Computed values

Calculations on Pb4ZnCdSn2Te8 [I4/mmm, tetragonal] with GGA-PBEsol (remark: doubtful: the cell and its end members may not have kept one structure) yield a mixing energy relative to Pb2CdSnTe4 and Pb2ZnSnTe4 in the P4/mmm structure of -1.057 meV/atom.